First-principles data

[HSE06] zinc-blende GaP in F-43m, N on P's site next to Si on Ga's site: binding energy E_b for p-type limit, E_F = E_v (energy released on pairing) = -0.07 eV, binding energy E_b for E_F = E_v + E_g/2 (energy released on pairing) = -0.07 eV, binding energy E_b for n-type limit, E_F = E_c (energy released on pairing) = 0.80 eV, binding energy E_b for neutral pair from neutral constituents (energy released on pairing) = 0.40 eV
[r2SCAN with HSE06 band edges] Rb2Na3ReO6 in C2/m, missing Re atom (remark: further charges may be stable): no. of unpaired e⁻ (charge +2) = 1, no. of unpaired e⁻ (charge +1) = 0.00, no. of unpaired e⁻ (charge -1) = 0.00, no. of unpaired e⁻ (charge -2) = 1
[r2SCAN+rVV10 with HSE06 band edges] SrCa2Te3 in Immm, missing Ca atom: zero-phonon line for electron capture in charge state -1 = 1.77 eV, reorganisation energy λ for electron capture by a centre of charge -1 = 0.31 eV, mean phonon energy of the q → q − 1 electron-capture transition with q = -1 = 19 meV, lower bound on the Huang–Rhys factor S for electron capture in charge state -1 = 16.2, classical barrier for nonradiative electron capture in the -1 charge state = 1.72 eV, peak emission energy E_em for electron capture at charge -1 (if radiative) = 1.46 eV
[r²SCAN] La3Nb8O24(20-1) in C2/m, outermost layer a half layer of La2O2, subsurface 2 O: outward displacement of the outermost La atoms relative to the slab centre = -0.17 Å, outward displacement of the outermost O atoms relative to the slab centre = 0.33 Å
[HSE06] Mg2(SeO3)F2 in Pnma, missing F atom (remark: further charges may be stable): ε(+1/0) − E_v = 5.05 eV, E_c − ε(+1/0) = 1.76 eV, ε(0/−1) − E_v = 5.33 eV, E_c − ε(0/−1) = 1.48 eV
[r²SCAN] CaGa2O4(100) in Pna2_1, outermost layer 3 O, subsurface CaO: computed E_gap at the surface = 2.63 eV
[r²SCAN] Ruddlesden–Popper BaLa2In2O7(100), outermost layer a half layer of O, subsurface 2 O, from the bulk band edges: EA = 2.77 eV
[r2SCAN with HSE06 band edges] Tb3CuSnS7 in P6_3, N incorporated on the S sublattice, 2b site (1/3, 2/3, 0.81), under the growth conditions most favorable for the defect (remark: further charges may be stable): formation energy (charge 0, Fermi level at VBM) = 2.93 eV, formation energy (charge -1, Fermi level at VBM) = 3.72 eV
[r2SCAN+rVV10 with HSE06 band edges] Mg3TeSe2 in Cc, F incorporated on the Se sublattice, position 4a, x/a = 0.39, y/b = 0.25, z/c = 0.63: no. of unpaired e⁻ (charge +1) = 0.00, no. of unpaired e⁻ (charge 0) = 1, no. of unpaired e⁻ (charge -1) = 0.00
[r²SCAN] monoclinic HfO2, Sr incorporated on the Hf sublattice next to Sn incorporated on the Hf sublattice (remark: the host may rearrange around Sn_Hf–Sr_Hf(0)): ε(0/−2) − E_v = 0.51 eV
[r²SCAN] LuMoO4Br(001) in P-1, outermost layer O, subsurface Br and Mo: outward displacement of the outermost O atoms relative to the slab centre = 0.03 Å
[r²SCAN] Ca6NbO8(100) in Fm-3m, outermost layer Ca2NbO4, subsurface O, from the bulk band edges: E_vac − E_VBM = 2.43 eV